Calculated properties

## Ti3O (No. 63)
DFT-PBEsol results
lowest zone-centre optic mode frequency (negative when imaginary): 88.34 1/cm

## B2NP (No. 122), under uniaxial strain of -1% in the [100] direction
DFT (r2SCAN) results
lowest zone-centre optic mode frequency (negative when imaginary): 412.5 1/cm
average lattice thermal conductivity at 300 K: 193.1 W/(m·K)
lattice thermal conductivity perpendicular to the c axis at 300 K: 199.5 W/(m·K)
phonon thermal conductivity along the c-axis at 300 K: 180.2 W/(m·K)
κl,avg (300 K, no isotope scattering): 208.3 W/(m·K)